| formula | symmetry | system | observed | functional | result |
|---|---|---|---|---|---|
| SnGeTe2 | Pm, monoclinic | - | - | revPBE | computed band gap 0.2 eV |
| CsCl-type rhodium aluminide | - | at 2.5 GPa | - | DFT-LDA | computed band gap 0.0 eV |
| Mn6ZnGeC2 | P4/mmm | +6.75% shear strain between [100] and [001] | - | PW91 | magnetic moment per atom 0.9 μB/atom |
| Cd3HgS4 | P-43m, cubic | in the unit cell of Cd3HgSe4 | - | DFT-LDA | Hill shear modulus 20.16 GPa; E_Hill 50.76 GPa; elastic constant C11 52.31 GPa; elastic constant C12 26.53 GPa; elastic constant C44 27.20 GPa |
| Ga4Al2P5As | Pmm2, orthorhombic | - | - | GGA-PBEsol | heat of formation -0.4 eV per atom |
| In3GaTeSe3 | Cm, monoclinic | -1% strain applied along the [001] axis | - | PET-MAD-S 1.6+D3(BJ) (machine-learned potential) | volume per atom 30 Å³ per atom |
| AgCuSnSe3 | Cm, monoclinic | -0.75% strain applied along the [100] axis | - | PBE+D3 | density of electronic states g(E) within roughly 0.2 eV on either side of the Fermi level 0.106 states/eV per atom; strain energy Es 0.178 meV/atom; axial stress under uniaxial loading (tensile positive) -0.424 GPa |
| Ba2WTeO8 | I-4, tetragonal | - | - | r²SCAN | cell length a 5.676 Å; c 12.60 Å; crystal density 5.840 g/cm3; mean nearest-neighbour distance 1.965 Å |
| Cd4S3Te | P3m1, trigonal | -3.6% equibiaxial strain in (0001) | - | GGA-PBEsol | (0001) out-of-plane strain 3.270 % |
| bismuth sulfide | - | freestanding sheet, biaxial in-plane strain ε = +2% | - | LDA (VWN) | computed minimum direct band gap 1.292 eV |
| SnGeO4 | Cmmm, orthorhombic | in the unit cell of TiGeO4 | - | TASK | computed minimum direct band gap 3.639 eV |
| TiWAl2Co2 | P-4m2, tetragonal | - | - | AM05 | density of electronic states g(E) within roughly 0.4 eV on either side of the Fermi level 0.981 states/eV per atom; largest on-site spin moment 0.001 μ_B |
| ZrTe2I2 | - | freestanding sheet | - | SevenNet-l3i5+D3(BJ) (machine-learned potential) | heat of formation -0.8 eV per atom |
| InGaAl2N4 | P-42m, tetragonal | - | - | GGA-PBE | computed minimum direct band gap 1.942 eV |
| InAlN2 | P3m1, trigonal | - | Al0.5In0.5N (alloy, wurtzite, P63mc): optical gap 2.56 eV (film, sputtered on sapphire, degenerate n-type 10^20-10^21 cm-3, Burstein-Moss shifted) | HSE06@PBE | computed band gap 1.8 eV |
| TiTaN2 | P-6m2, hexagonal | - | - | SCAN | computed band gap 0.0 eV |